Simulation summary

## AgCo3PtRh [Cm], point defect Cu_{Ag}, site fraction 1/6
r²SCAN results
substitution energy E_sub: -0.61 eV

## CaIn2O6Sn [R3], neutral point defect H_{i}, relative to the pure elements, supercell of 30 atoms
r²SCAN results
formation energy E_f: 1.21 eV